Calculations on an In atom (bonded to 6 O; 3.58 Å from the defect) at an O vacancy (charge 0; the missing O was bonded to 3 In and 1 Ga; nearest metals In at 1.7 Å, In at 2.2 Å, Ga at 2.2 Å, In at 2.3 Å and Ga at 3.5 Å) in amorphous-phase InGaZnO4 with r2SCAN (remark: such values missed their lab check, which had only other elements; a learned potential made the glass; it may ionize in a larger cell) yield a ¹¹⁵In nuclear quadrupole coupling constant (C_Q) of 239 MHz and an EFG asymmetry parameter η of 0.48.